DFT results

Within r2SCAN+rVV10, a freestanding (001)-oriented antipolar Pbca Hf0.5Zr0.5O2 thin film with a thickness of 6 cation layers (bare slab with cations ordered in alternating Hf and Zr planes, Miller indices for a 10.0 × 5.2 × 5.1 Å cell) (remark: the same calculation in HSE06 missed its lab check; the k-mesh can miss a band edge) is found to have an ionisation energy from the bulk band edge (mean of both faces) of 7.34 eV.
an isolated slab with 6 metal-atom layers built from bulk P21/c ZrO2 in the (110) orientation (no adsorbates) was studied in r2SCAN+rVV10 (remark: not checked against measurements; the k-mesh can miss a band edge), where its VBM depth below the mean vacuum level of the two faces equals 6.08 eV, its average electron affinity (EA) of the top and bottom surfaces equals 1.88 eV and its calculated electronic band gap (counting any surface states) equals 4.2 eV.